When Ti2MoNi [Fm-3m] is calculated with DFT-r2SCAN, the formation energy is -0.29 eV per atom.

When NbAs [I4_1md] ((110) biaxial strain, ε = +2%) is calculated with DFT-r2SCAN, the strain normal to the (110) plane is -0.809 %.

We ran DFT-HSE06 on MgSe2 [R-3m] and found that its lattice constant a is 4.184 Å, its lattice constant c is 14.72 Å, its density is 4.069 g/cm³, its mean distance to the nearest neighbour is 2.486 Å, its shortest distance from Se to its first shell of neighbours is 2.363 Å and its longest distance from Se to its first shell of neighbours is 2.363 Å.

When Mg4IrCu [I422] is calculated with r2SCAN-L, the volume is 17.9 Å³ per atom.

When Ti2IrAg [P4/mmm] is calculated with DFT-HSE06, the elastic constant C13 is 129.4 GPa, the elastic constant C33 is 319.8 GPa, the elastic constant C44 is 92.40 GPa, the Poisson's ratio (Hill average) is 0.338, the longitudinal speed of sound in a polycrystal is 5.170 km/s and the transverse speed of sound in a polycrystal is 2.560 km/s.

We ran Stillinger-Weber (force field) on Zn4SeTe3 [P-4m2] and found that its volume is 26.9 Å³ per atom.

We ran r2SCAN+D3(BJ) on Pt3Se4Te2 [P3m1] (at a pressure of 1 GPa) and found that its theoretical band gap is 0.00 eV.

When Pb2Sn2MgTe5 [R3m] is calculated with DFT-r2SCAN (remark: without LO-TO splitting), the highest zone-center phonon is 199 cm⁻¹.

When ScCuSnS3 [Cmc2_1] is calculated with SevenNet-0+D3(BJ) (machine-learned potential), the formation energy is -1.12 eV per atom.

We ran MACE-MPA-0 (machine-learned potential) on InGa2BSb4 [Pm] ((001) biaxial strain, ε = +3%) and found that its lowest optical phonon at the zone centre (negative if imaginary) is 41.24 cm⁻¹.

We ran SCAN on NiSiO3 [R-3] (ε_[0001] = -2.25%, uniaxial) and found that its largest spin moment on one atom is 1.683 μB.

When AlB5P5As [Pm] (ε_[010] = -1%, uniaxial) is calculated with GFN1-xTB (tight binding), the energy relative to the unstrained cell is 1.083 meV/atom and the uniaxial stress, positive in tension is -2.500 GPa.

When ZrSnO4 [I-4m2] ((001) biaxial strain, ε = +2.4%) is calculated with DFT-PBEsol, the lowest optical phonon at the zone centre (negative if imaginary) is 133.5 cm⁻¹, the mean lattice thermal conductivity at 300 K is 17.35 W/(m K), the lattice thermal conductivity across the c axis at 300 K is 20.57 W/(m K) and the mean lattice thermal conductivity at 300 K with a single isotope of each element is 17.67 W/(m K).

We ran PET-MAD-S 1.6 (machine-learned potential) on MgHg3Te4 [P-43m] and found that its mean lattice thermal conductivity at 300 K is 0.980 W/(m K) and its mean lattice thermal conductivity at 300 K with a single isotope of each element is 0.982 W/(m K).

We ran r2SCAN+D4 on Mg6Se5S [P-62m] and found that its hole mass (harmonic mean over directions) is 0.503 m_e, its highest zone-centre vibration of the computed cell is 385.5 cm⁻¹ and its energy of mixing from MgSe and MgS in the P63/mmc structure is 6.272 meV/atom.

When InBiO4 [Cmmm] (under biaxial strain of +1.5% in the (001) plane, other dimensions fixed) is calculated with DFT-r2SCAN, the lowest optical phonon at the zone centre (negative if imaginary) is 97.46 cm⁻¹.

When LiTiRuAs [F-43m] is calculated with DFT-r2SCAN (remark: doubtful), the electron effective mass is 0.75 electron masses.

We ran DFT (LDA) on MgAu2Al [P4/mmm] (remark: without LO-TO splitting) and found that its highest zone-center phonon is 275 cm⁻¹.

When ZrNi3B [Pm-3m] is calculated with DFT-HSE06, the volume is 11.9 Å³ per atom.

When FeSi [P6_3/mmc] is calculated with DFT-r2SCAN, the density of states within about 0.2 eV of the Fermi level is 0.722 states/eV per atom, the mean Fermi velocity is 3.793 10⁵ m/s, the spin polarisation near the Fermi level is -50.55 %, the largest spin moment on one atom is 2.215 μB and the energy relative to the CsCl type structure is 645.0 meV/atom.

When PdNiGe [P4/nmm] (-0.5% uniaxial strain along [001]) is calculated with r2SCAN+rVV10, the theoretical band gap is 0.00 eV.

When atokite (Pd3Sn) ((001) biaxial strain, ε = +2.4%) is calculated with AM05, the energy relative to the unstrained cell is 10.30 meV/atom and the mean in-plane stress, positive in tension is 4.530 GPa.

When CuSnO3 [Pmma] is calculated with DFT (LDA), the density of states within about 0.4 eV of the Fermi level is 0.517 states/eV per atom, the spin polarisation near the Fermi level is -32.29 % and the largest spin moment on one atom is 0.464 μB.

We ran DFT-HSE06 on Cs2CdCl2Br2 [I4/mmm] and found that its volume is 36.7 Å³ per atom.

We ran DFT-PBEsol on RbK3O2 [P-4m2] and found that its hole mass (harmonic mean over directions) is 3.303 m_e, its shear modulus (Hill average) is 12.01 GPa, its Young's modulus (Hill average) is 31.77 GPa, its elastic constant C11 is 45.89 GPa and its elastic constant C12 is 31.99 GPa.

When Pb6S2Se3Te [P2/m] is calculated with DFT (LDA) (remark: doubtful: it includes the strain energy of another functional's geometry), the formation energy is -0.49 eV per atom.

When S [Cmme] (at 1.5 GPa) is calculated with HSE06+D3, the theoretical band gap is 1.60 eV. Experimentally, S (native sulfur, Fddd) at ambient pressure has a band gap of 2.6 eV (approximate).

We ran PBEsol+D4 on GaB3N4 [P-43m] and found that its electron effective mass is 0.50 electron masses.

When Mg3ZnO4 [P3m1] (-1% uniaxial strain along [0001]) is calculated with BLYP, the energy relative to the unstrained cell is 0.639 meV/atom and the uniaxial stress, positive in tension is -1.594 GPa.

When In3N2P [P31m] is calculated with PET-OMat-S (machine-learned potential), the formation energy is 0.05 eV per atom.

We ran DFT-r2SCAN on Ba2BiTaO6 [R-3] (+2% biaxial strain in the (10-10) plane) and found that its lattice constant c is 15.01 Å, its density is 7.886 g/cm³, its mean distance to the nearest neighbour is 2.183 Å, its shortest distance from O to its first shell of neighbours is 1.994 Å, its longest distance from O to its first shell of neighbours is 2.008 Å and its strain normal to the (10-10) plane is -2.425 %.

We ran DFT-r2SCAN on BaCrO3 [Pm-3m] (keeping the BaMoO3 lattice) (remark: without LO-TO splitting) and found that its highest zone-center phonon is 414 cm⁻¹.